Crystal  System  Method  Remark  C_Q (e²qQ/h) of ¹⁷O [MHz]  Quadrupole asymmetry parameter η
low-density amorphous InGaZnO4 (5.24 g/cm³)  O atom (neighbours Zn at 1.97 Å (which has 4 O), Zn at 1.99 Å (4 O), In at 2.15 Å (4 O), In at 2.20 Å (6 O); 2.56 Å from the defect) at an O vacancy holding one H (charge +1; as H on metal; the missing O was bonded to 2 In and 1 Zn; nearest metals In at 2.0 Å, In at 2.1 Å, Zn at 2.2 Å, Zn at 3.1 Å and Ga at 3.2 Å)  LAK on r²SCAN geometries  such values missed their lab check; a learned potential made the glass  1.87  0.81